According to r2SCAN, ScO₂ (C2/m, #12) has a magnetic moment per atom of 0.00 μB per atom. At the r2SCAN level, W₂₄Mo₃TcGeAs (P4mm, #99) shows a magnetic moment per atom of 0.00 μB per atom. At the r2SCAN level, Li₂Sc₂W₃TeO₁₆ (P2, #3) shows a magnetic moment per atom of 0.00 μB per atom. At the r2SCAN level, NaSc₂₄Sb₆N₂₁ (P3̄1m, #162) shows a magnetic moment per atom of 0.00 μB per atom. At the r2SCAN+U level, KFeO₂ (C2/c, #15) shows a magnetic moment per atom of 0.00 μB per atom. According to r2SCAN, Zr₃O₃N₂ (C2/c, #15) has a magnetic moment per atom of 0.00 μB per atom. At the r2SCAN level, Cs₂Cu₄TiMoTe₄Se₄ (C2, #5) shows a magnetic moment per atom of 0.00 μB per atom. According to r2SCAN+rVV10, CsAc₃Sb₂S₂ (R3̄m, #166) has a magnetic moment per atom of 0.00 μB per atom. At the SCAN level, Ba2YAgO3Te (P-421m) shows a magnetic moment per atom of 0.00 μB per atom. At the r2SCAN level, Ga₈Al₇Ge₂SiAs₁₄ (Cm, #8) shows a magnetic moment per atom of 0.00 μB per atom. According to r2SCAN, CaC₂O₄ (Pmna, #53) has a magnetic moment per atom of 0.00 μB per atom. At the r2SCAN level, GaSiAsSe (R3m, #160) shows a magnetic moment per atom of 0.00 μB per atom.